Calculated properties

At the PET-MAD-S 1.6 (machine-learned potential) level, Hf2Zr2C3N (R-3m) shows a formation enthalpy of -1.35 eV atom⁻¹.
According to DFT-PBE, CsLaO2 (P4mm) (remark: doubtful: it includes the strain energy of another functional's geometry) has a formation enthalpy of -2.14 eV atom⁻¹.
At the DFT-PBEsol level, NiCuIn (P3m1) shows a formation enthalpy of 0.19 eV atom⁻¹.
According to DFT-PBEsol, VO2 (I41/amd) has a formation enthalpy of -2.42 eV atom⁻¹. In experiments on V2O4 (monoclinic distorted rutile, P21/c), the formation enthalpy is -341.2 kcal/mol (298.15 K).
At the PET-OMAD-S (machine-learned potential) level, ZrMoS4 (P-6m2) (remark: doubtful: it includes the strain energy of another functional's geometry) shows a formation enthalpy of -1.13 eV atom⁻¹.
At the DFT-PBE level, LaTiNO2 (Pmma) shows a formation enthalpy of -2.66 eV atom⁻¹.
At the DFT-PBEsol level, LiMgAuSn (F-43m) shows a formation enthalpy of -0.45 eV atom⁻¹.
According to PET-OMat-S (machine-learned potential), In2Ga2AlAs5 (R3m) has a formation enthalpy of -0.30 eV atom⁻¹.
At the vdW-DF level, Ni2Ag3Cu11 (P3m1) (remark: doubtful: it includes the strain energy of another functional's geometry) shows a formation enthalpy of 0.24 eV atom⁻¹.
According to DFT-PBE, L11 PtAg has a formation enthalpy of -0.05 eV atom⁻¹.
According to DFT-PBE, K2GeBr6 (Fm-3m) has a formation enthalpy of -1.16 eV atom⁻¹.
According to PET-OMAD-S (machine-learned potential), Ti4InAl3 (Cmmm) has a formation enthalpy of -0.35 eV atom⁻¹.
According to SevenNet-0 (machine-learned potential), Ru2PtNiSi4 (Pm) has a formation enthalpy of -0.63 eV atom⁻¹.
According to DFT-PBEsol, In3GaAs4 (P-43m) (remark: doubtful: it includes the strain energy of another functional's geometry) has a formation enthalpy of -0.20 eV atom⁻¹.
According to DFT-PBEsol, Ba2TiRuO6 (Fm-3m) (started as I4/m) (remark: doubtful: it includes the strain energy of another functional's geometry) has a formation enthalpy of -2.55 eV atom⁻¹.
At the DFT-PBE level, Ag2B3 (P63/mmc) shows a formation enthalpy of 0.80 eV atom⁻¹.
At the DFT-PBE level, In3GaN3As (P3m1) (remark: doubtful: it includes the strain energy of another functional's geometry) shows a formation enthalpy of 0.17 eV atom⁻¹.
At the r2SCAN+D3(BJ) level, CsNaF2 (P4/mmm) shows a formation enthalpy of -2.66 eV atom⁻¹.
According to PBE+D3(BJ), Re4Se5Te3 (P3m1) has a formation enthalpy of 0.03 eV atom⁻¹.
At the PET-OMat-S (machine-learned potential) level, TaNbN2 (P-6m2) shows a formation enthalpy of -1.17 eV atom⁻¹.
According to vdW-DF-C09, NbWO4 (I-4m2) has a formation enthalpy of -2.43 eV atom⁻¹.
At the PET-OMAD-S (machine-learned potential) level, Hg3S2Se (P3m1) shows a formation enthalpy of -0.19 eV atom⁻¹.
According to PBE+D3, layered hexagonal AlN has a formation enthalpy of -1.35 eV atom⁻¹. As measured, AlN (hexagonal, P63mc) has a formation enthalpy of -318 kJ/mol (298 K).
According to MACE-MPA-0 (machine-learned potential), MgCd3O4 (P-43m) has a formation enthalpy of -1.54 eV atom⁻¹.
At the DFT-PBE level, Ga2PSb (P3m1) shows a formation enthalpy of -0.20 eV atom⁻¹.
According to DFT-PBEsol, In2ScAlO6 (R-3) has a formation enthalpy of -2.44 eV atom⁻¹.
According to DFT (LDA), Rh2Cu (I4/mcm) (remark: doubtful: it includes the strain energy of another functional's geometry) has a formation enthalpy of 0.36 eV atom⁻¹.
At the PW91 level, Zn4SiS6 (Cc) (remark: doubtful: it includes the strain energy of another functional's geometry) shows a formation enthalpy of -0.70 eV atom⁻¹.
At the r2SCAN+rVV10 level, Ge2BiAsTe5 (P3m1) (remark: doubtful: it includes the strain energy of another functional's geometry) shows a formation enthalpy of -0.07 eV atom⁻¹.
At the DFT-PBE level, half-Heusler YPdBi (F-43m) shows a formation enthalpy of -0.95 eV atom⁻¹.
According to DFT (r2SCAN), Mg3ZnSe4 (Cmmm) has a formation enthalpy of -1.21 eV atom⁻¹.
According to DFT-PBE, CoTl3 (P42/mnm) (remark: doubtful: it includes the strain energy of another functional's geometry) has a formation enthalpy of 0.33 eV atom⁻¹.